Within r2SCAN+rVV10, a surface In atom (bonded to 3 P, and to Cl of the adsorbate; 0.2 Å below the adsorbate-free surface's top heavy atom) beside reacted Cl2 (split into Cl (on In) and Cl (on P)) on pristine InP(110) (coverage 0.68 per nm²) (remark: other products may be lower) is found to have a shortest bond length In-P of 2.51 Å, a longest bond length In-P of 2.66 Å and a bond length In-Cl (to the adsorbate) of 2.37 Å.